Simulation summary

Formula; Case; Theory; Remark; Average energy above the valence band maximum of the Ti d level in the conduction band [eV]; Energy above the valence band edge of the bottom of the conduction-band Ti d level [eV]; Upper edge of the Ti d level in the conduction band relative to the VBM [eV]; Occupancy of the Ti d level in the conduction band [%]; Projection of the conduction-band Ti d level onto the Ti atom [%]
hexagonal WSe2 (2H, P63/mmc) with 12.5% Ti occupancy of the W site (2.0×10²¹ Ti atoms/cm³); bulk layered compound, periodic impurities in the neutral charge state, lattice vectors from r2SCAN+rVV10 before doping, SOC off; TASK on r²SCAN+rVV10 geometries; "not checked against measurements; its carriers are neither clearly free nor bound; the valence band edge is ill-defined"; 2.93; 2.52; 3.22; 0.0; 41
cubic SiC (3C, F-43m) with 3.12% of the carbon atoms replaced by titanium (1.5×10²¹ cm⁻³); neutral dopants in a periodic supercell, lattice constants fixed at the undoped r2SCAN values, 3m site symmetry, without SOC; TASK on r²SCAN geometries; not checked against measurements; 3.79; 2.83; 5.86; 0.0; 40